C₄H₅BrIN₃ in P-1 was studied in rVV10, where its cell volume per atom equals 13.7 Å³ per atom.
Co₂Np in R-3m was studied in SCAN+rVV10 (remark: doubtful: it includes the strain energy of another functional's geometry), where its heat of formation equals 0.18 eV/atom.
C₃Se₂ in Cmce was studied in rev-vdW-DF2, where its calculated direct band gap equals 1.269 eV.
Within rev-vdW-DF2, Au₂SiO₃ in P2₁/m is found to have an average distance from the Si site to its 3 nearest neighbors of 1.657 angstrom.